compound; case; functional; remark; result
dissociation of adsorbed CH3NH2 into CH3NH* and H* on Si-terminated Mo3Si(110); -; r²SCAN+rVV10//rev-vdW-DF2; the same calculation in rev-vdW-DF2 missed its lab check; "transition-state energy relative to the adsorbed reactant 1.46 eV; saddle-point energy with respect to the gaseous reactant 0.09 eV"
CH3CH2CH2N(CH3)CH3(ads) → CH3CHCH2N(CH3)CH3(ads) + H(ads) on NiSi(111) with mixed Ni/Si termination; -; r²SCAN+rVV10//rev-vdW-DF2; the same calculation in rev-vdW-DF2 missed its lab check; "transition-state energy relative to the adsorbed reactant 1.24 eV; saddle-point energy with respect to the gaseous reactant -0.42 eV"
surface step BHOC(CH3)(CHC(CH3)(O))* → BOC(CH3)(CHC(CH3)(O))* + H* on the Ni(111) surface; -; optB88-vdW//rev-vdW-DF2; the same calculation in rev-vdW-DF2 missed its lab check; transition-state energy relative to the adsorbed reactant 0.26 eV
scission of surface-bound Mo(CH2CHCH2)3 into surface-bound Mo(CH2CHCH2)2 and CH2CHCH2 on Mo(110); -; r²SCAN+rVV10//rev-vdW-DF2; the same calculation in rev-vdW-DF2 missed its lab check; transition-state energy relative to the adsorbed reactant 0.07 eV
Ir(CH2CHCH2)(CO)3* dissociation to Ir(CH2CHCH)(CO)3* + H* on Si-terminated IrSi(011) (cell axes ordered b < a < c); -; optB88-vdW//rev-vdW-DF2; the same calculation in rev-vdW-DF2 missed its lab check; "transition-state energy relative to the adsorbed reactant 1.71 eV; saddle-point energy with respect to the gaseous reactant -1.11 eV"
Mo(NH2)I* dissociation to Mo(NH2)* and I* on the Mo/N termination of β-Mo2N(001); -; optB88-vdW//rev-vdW-DF2; "the same calculation in rev-vdW-DF2 missed its lab check; the program warned about an electronic state"; transition-state energy relative to the adsorbed reactant 0.31 eV
dissociation of adsorbed CH3Cl into CH3* and Cl* on Al-terminated RuAl(100); -; RPBE//rev-vdW-DF2; -; "transition-state energy relative to the adsorbed reactant 0.32 eV; saddle-point energy with respect to the gaseous reactant 0.36 eV"
Ti(NH)F(ads) → TiNF(ads) + H(ads) on TiN(100) with mixed N/Ti termination; -; optB88-vdW//rev-vdW-DF2; "the same calculation in rev-vdW-DF2 missed its lab check; the barrier may be too low, as DFT didn't follow the whole path"; transition-state energy relative to the adsorbed reactant 1.03 eV
reaction Ru(cymene)* → Ru(cyclo[C(CH(CH2)(CH3))CHCHC(CH3)CHCH])* + H* on Ru(10-15); cymene: p-cymene; optB88-vdW//rev-vdW-DF2; the same calculation in rev-vdW-DF2 missed its lab check; transition-state energy relative to the adsorbed reactant 0.45 eV
reaction RuI* → Ru* + I* on Ru/Si-terminated CsCl-type RuSi(110); -; r²SCAN+rVV10//rev-vdW-DF2; the same calculation in rev-vdW-DF2 missed its lab check; transition-state energy relative to the adsorbed reactant 0.52 eV
the reaction CCHCHCHCO* → CHCHCHC* + CO* on Rh(111); -; optB88-vdW//rev-vdW-DF2; the same calculation in rev-vdW-DF2 missed its lab check; transition-state energy relative to the adsorbed reactant 0.71 eV
*CH3CCH → *CH3C + *CH on the Si-terminated (111) facet of C54-TiSi2; -; optB88-vdW//rev-vdW-DF2; the same calculation in rev-vdW-DF2 missed its lab check; "transition-state energy relative to the adsorbed reactant 1.34 eV; saddle-point energy with respect to the gaseous reactant -0.99 eV"
the reaction IrH(CO)3* → Ir(CO)3* + H* on Ir(111); -; rev-vdW-DF2; this method missed its lab check; transition-state energy relative to the adsorbed reactant 0.12 eV
the reaction Al(acac)I2* → AlI2* + acac* on Al-terminated θ-CuAl2(001); acac: acetylacetonate; RPBE//rev-vdW-DF2; "an adsorbate has partly split; DFT didn't follow the whole path"; transition-state energy relative to the adsorbed reactant 1.06 eV
the reaction SiCl2N(C(CH3)(NCH3))(CH3)* → Me-amd* + SiCl2* on Sc/Si-terminated ScSi(010) (axes c < a < b); Me-amd: N,N'-dimethylacetamidinate; rev-vdW-DF2; "this method missed its lab check; the program warned about an electronic state; further bonds break past the saddle"; transition-state energy relative to the adsorbed reactant 0.19 eV
surface reaction CH3CH(CH3)OH_ads → CH3CH(CH2)OH_ads + H_ads on single-crystal Co(0001); -; optB88-vdW//rev-vdW-DF2; the same calculation in rev-vdW-DF2 missed its lab check; "transition-state energy relative to the adsorbed reactant 0.96 eV; saddle-point energy with respect to the gaseous reactant 0.18 eV"
MoSi2(10-11) surface reaction SiHI3* → SiHI2* + I* (hexagonal crystal structure, Si-terminated slab); -; r²SCAN+rVV10//rev-vdW-DF2; "the same calculation in rev-vdW-DF2 missed its lab check; the saddle is mainly another motion than the bond's breaking; further bonds break past the saddle"; "transition-state energy relative to the adsorbed reactant 0.19 eV; saddle-point energy with respect to the gaseous reactant -0.52 eV"
dissociation of adsorbed CCCHCO into adsorbed CHCC and CO on the Si-terminated CoSi2(111) surface; -; rev-vdW-DF2; this method missed its lab check; transition-state energy relative to the adsorbed reactant 1.04 eV
CHNH* dissociation to CNH* + H* on Si-terminated PtSi(011) (cell axes ordered b < a < c); -; RPBE//rev-vdW-DF2; -; transition-state energy relative to the adsorbed reactant 1.26 eV
cyclo[C(CCH3)CCHCHCH]* → cyclo[C(CCH2)CCHCHCH]* + H* on Al/Ni-terminated NiAl(110); -; r²SCAN+rVV10//rev-vdW-DF2; the same calculation in rev-vdW-DF2 missed its lab check; transition-state energy relative to the adsorbed reactant 0.57 eV
reaction Ti(CH3NCH2)(N(CH3)2)* → Ti(N(CH3)2)* + CH3NCH2* on Al-terminated Al3Ti(110); -; r²SCAN+rVV10//rev-vdW-DF2; "the same calculation in rev-vdW-DF2 missed its lab check; may include the slab's own magnetism; the program warned about an electronic state"; transition-state energy relative to the adsorbed reactant 1.77 eV
dissociation of adsorbed AlH(CH3) into Al(CH3)* and H* on Al-terminated Al3Ta(110); -; rev-vdW-DF2; "this method missed its lab check; the top lies below the separated reactants or products"; transition-state energy relative to the adsorbed reactant 0.42 eV